Calculated properties

* PtBaAs2O8 in No. 12, Sb_As, site fraction 1/6: SOGGA (remark: doubtful: it includes the strain energy of another functional's geometry) ΔE_sub 0.72 eV
* Zn2CdHgTe4 in I-42m: OFR2 (remark: doubtful: it includes the strain energy of another functional's geometry) formation energy -0.39 eV atom⁻¹
* SbVO4 in No. 14, (001) slab, film 7.7 angstroms in thickness: DFT (PBEsol) (remark: not the ground state) surface energy per unit area 0.33 J/m2
* CdMg2O3 in No. 9: r2SCAN meta-GGA formation energy -2.27 eV atom⁻¹
* ordered Si0.5Ge0.3Sn0.2 in No. 44, Li_i (q = 0), 30-site supercell, all Δμ = 0 relative to the elemental phases: r2SCAN meta-GGA (remark: doubtful) defect formation enthalpy ΔHf 0.19 eV
* NaLiMgCoF6 in R3: r2SCAN+rVV10 magnetization M 0.30 μB/atom
* HgBiAs in R3m: DFT (PBEsol) elastic Debye temperature θD 125.0 K
* mitrofanovite Pt3Te4 in No. 166, Li_Pt (next to 3 Pt and 3 Te), site fraction 1/12: r2SCAN+SOC (remark: doubtful: it includes the strain energy of another functional's geometry) ΔE_sub 0.68 eV
* AlIr2HfSr in No. 119, (100) slab, film 17.0 angstroms in thickness: optB88-vdW work function Φ 3.19 eV
* In3GaP2Sb2 in R3m, neutral Ga-on-In antisite (next to 4 P), 32-atom cell: AM05 density of states N(E) averaged over approximately EF ± 0.4 eV 0.049 states/eV per atom
* Fe3S in No. 82, (100) slab, film 8.9 angstroms in thickness: HISS (remark: doubtful: it includes the strain energy of another functional's geometry) surface energy per unit area 0.11 J/m2
* NiIrMo2Ge2 in No. 115: r2SCAN+rVV10 calculated E_gap 0.00 eV
* Pt3Sn in P63/mmc, (0001) surface, 6.9 Å film: r2SCAN meta-GGA work function Φ 5.17 eV
* ZnPd4Sc2Y in No. 166: r2SCAN+SOC density of states N(E) averaged over approximately EF ± 0.2 eV 0.652 states/eV per atom
* CuMgP in No. 186: SCAN+rVV10 mh* (harmonic average over directions) 0.251 m_0
* TbNiSb2 in P4/nmm, (100) surface, 6.4 Å film: DFT (PBEsol) work function Φ 4.05 eV
* GaTi2C in No. 166, (11-20) slab, film 7.6 angstroms in thickness: MS1 work function Φ 3.19 eV
* AlGa2PAs2 in No. 44: DFT (PBEsol) (remark: doubtful) average ε∞ 11.29, long-wavelength refractive index n∞ averaged over polarisation directions 3.360
* ZnRh2Ca2 in No. 15, (100) slab, film 14.1 angstroms in thickness: vdW-DF3-opt2 density of states N(E) averaged over approximately EF ± 0.2 eV 0.551 states/eV per atom
* Al2InB in No. 12: DFT (PBEsol) calculated density 4.341 g/cc, mean nearest-neighbor separation 2.324 Å, average distance from B to its 6 nearest neighbors 2.188 Å
* ε-W2C, Sc_W, site fraction 1/18: PET-MAD-S 1.6 (machine-learned potential) ΔE_sub -1.51 eV
* Y2ZnSn in P21/m, (001) surface, 7.9 Å film: DFT (PBEsol) surface energy per unit area 1.32 J/m2
* CdLi2SiTe4 in No. 121: DFT (PBEsol) C44 9.50 GPa, highest Gamma-point phonon wavenumber of the calculated cell 376.6 cm^-1, Voigt-Reuss-Hill Poisson ratio ν_VRH 0.343, longitudinal wave velocity of the polycrystalline aggregate 3.056 km/s, S-wave velocity of the polycrystalline material 1.494 km/s, elastic Debye temperature θD 161.5 K
* L10 CuAu in No. 123, (101) slab, film 19.9 angstroms in thickness: WC (remark: doubtful: it includes the strain energy of another functional's geometry) surface energy per unit area 1.41 J/m2
* Pb2Sn2S3Te in P-1, (100) surface, 6.9 Å film: HSE06 hybrid DFT (remark: doubtful: the cells may differ in a second way, such as a distortion that only some of them made, so their differences needn't come from the stated change) calculated min. direct gap 0.266 eV
* AgCuCo6 in No. 25: SevenNet-0 (machine-learned potential) Voigt–Reuss–Hill shear modulus 57.77 GPa, modulus of elasticity (Hill average) 155.4 GPa, highest Gamma-point phonon wavenumber of the calculated cell 254.9 cm^-1, Voigt-Reuss-Hill Poisson ratio ν_VRH 0.345, longitudinal wave velocity of the polycrystalline aggregate 5.151 km/s, S-wave velocity of the polycrystalline material 2.507 km/s
* CoTa4P in No. 124: r2SCAN meta-GGA formation energy -0.48 eV atom⁻¹
* Mo2HfO8, V_O (q = 0) (2-fold site) in a sheet, 33-atom supercell: TASK EA 4.93 eV
* BaLi2As2 in No. 139, Li_As (q = 0), 45-atom supercell: HSE06 hybrid DFT calculated width of the largest electronic gap close to EF 0.530 eV, calculated ε(lowest unoccupied) − ε(highest occupied) 0.530 eV
* In2AgNiPd in No. 156, Au_Pd (next to 6 Ag, 2 In and 3 Ni), site fraction 1/6: WC (remark: doubtful: it includes the strain energy of another functional's geometry) ΔE_sub 0.35 eV
* Pt2SnTaSe8 in No. 6, Ta_i (q = 0), 24-atom supercell: r2SCAN+D3(BJ) density of states N(E) averaged over approximately EF ± 0.4 eV 0.330 states/eV per atom
* CoFeSi in No. 62: DFT-LDA density of states N(E) averaged over approximately EF ± 0.4 eV 1.256 states/eV per atom, DOS spin polarization near EF -16.58 %, maximum site-projected spin moment 0.626 Bohr magnetons